Simulation summary

A nitrogen–tin defect pair (N_O–Sn_Hf) in baddeleyite-type HfO2 (charge 0, spin 1/2, on the O site with 3 Hf at a mean 2.08 Å, about C1 symmetry, nucleus: Hf with 6 O at 2.04 to 2.25 Å and 1 N at 2.19 Å, 2.19 Å from the atom with the most spin) was studied in DFT-HSE06 (remark: this charge is never the stable one), where its net spin on the atom (in its Voronoi cell) equals -0.008 electrons, its net s spin on the atom (in its PAW sphere) equals -0.001 electrons, its net p spin on the atom (in its PAW sphere) equals -0.001 electrons and its net d spin on the atom (in its PAW sphere) equals -0.010 electrons.
The reaction O-Ge(OEt)3* + Te(SiMe3)2 → O-Ge(OEt)2(Te(SiMe3))* + SiMe3(OEt) (ligand swap with a co-reactant; following O-H* + Ge(OEt)4 → O-Ge(OEt)3* + EtOH; the grafted Ge is bonded to one O of the surface) on (101)-oriented alpha-cristobalite SiO2 with a silanol number of 4.9 OH/nm2 (all single silanols) (1.63 nm² cell) was studied in r2SCAN+rVV10 (remark: not checked against measurements), where its activation barrier (from the adsorbed state) equals 1.34 eV, its transition-state energy (relative to the separated reactants) equals 0.66 eV, its reverse barrier (from the adsorbed products) equals 2.06 eV and its overall barrier (largest rise from any state to a later one, desorption included) equals 1.34 eV.